According to PBE, ScFeTa2O8 [Imm2] (on the lattice of ScAlTa2O8) (remark: doubtful) has a conduction-band effective mass of 1.82 m_0.
At the PBE level, AlB2N3 [Imm2] (+0.75% shear strain between [010] and [001]) shows a conduction-band effective mass of 0.41 m_0.
At the LDA level, RbCaBr2I [Pmma] (+2.4% uniaxial strain along [001]) shows a conduction-band effective mass of 0.34 m_0.
At the PBEsol+U level, Hf2ZrGeO8 [Cm] (on the lattice of Hf2TiGeO8) shows a conduction-band effective mass of 0.99 m_0.